Simulation summary

With rVV10, we obtain for WMo2 (Fmmm, orthorhombic) a density of states within about 0.4 eV of the Fermi energy of 0.594 states/eV per atom.
Calculations on HfMoV2O8 (C222, orthorhombic) (1 + 1 superlattice) with DFT-r2SCAN yield a density of states within about 0.4 eV of the Fermi energy of 0.389 states/eV per atom, a spin polarization around the Fermi energy of 96.62 % and a largest single-site spin moment (m_max) of 1.568 μB.
Calculations on AgCuPdSn (Pmn21, orthorhombic) with DFT-PBEsol yield a density of states within about 0.4 eV of the Fermi energy of 0.357 states/eV per atom.
With DFT-PBEsol, we obtain for NbW3 (R-3m) a density of states within about 0.4 eV of the Fermi energy of 0.415 states/eV per atom.
Calculations on Ga2PSb (R3m, rhombohedral) with PW91 yield a density of states within about 0.4 eV of the Fermi energy of 0.067 states/eV per atom.
Calculations on Ni2AgSn (Fm-3m, cubic) with DFT-PBEsol yield a density of states within about 0.4 eV of the Fermi energy of 0.559 states/eV per atom.
Calculations on LiLaCdSbAs (Pmmm, orthorhombic) (1 + 1 superlattice) with DFT-r2SCAN yield a density of states within about 0.4 eV of the Fermi energy of 0.344 states/eV per atom.
Calculations on PtCd2Zn (Pmm2, orthorhombic) with DFT-PBE yield a density of states within about 0.4 eV of the Fermi energy of 0.341 states/eV per atom.
With DFT-PBEsol, we obtain for CoNiSi2Ge2 (P4mm, tetragonal) (1 + 1 superlattice) a density of states within about 0.4 eV of the Fermi energy of 0.233 states/eV per atom.
With DFT-r2SCAN, we obtain for CaLaPbSn5 (Pmm2, orthorhombic) (3 + 3 superlattice) a density of states within about 0.4 eV of the Fermi energy of 0.471 states/eV per atom.
Calculations on CoNiAgCuSn4 (P2/m, monoclinic) (1 + 1 superlattice) with DFT-PBEsol yield a density of states within about 0.4 eV of the Fermi energy of 0.525 states/eV per atom.
Calculations on CoPt2Cu3 (P3m1, trigonal) with DFT-PBEsol yield a density of states within about 0.4 eV of the Fermi energy of 0.697 states/eV per atom, a spin polarization around the Fermi energy of -47.55 % and a largest single-site spin moment (m_max) of 1.750 μB.
Calculations on Ir4NiCu3 (P2) with DFT (LDA) yield a density of states within about 0.4 eV of the Fermi energy of 1.124 states/eV per atom.
Calculations on HfTiSiGe (Pm, monoclinic) with DFT-r2SCAN yield a density of states within about 0.4 eV of the Fermi energy of 0.330 states/eV per atom.
Calculations on HfTiSi2 (P21/m, monoclinic) with LAK yield a density of states within about 0.4 eV of the Fermi energy of 0.314 states/eV per atom.
Calculations on NiAgCu2 (P4/mmm, tetragonal) with DFT-PBEsol (remark: doubtful) yield a density of states within about 0.4 eV of the Fermi energy of 0.580 states/eV per atom.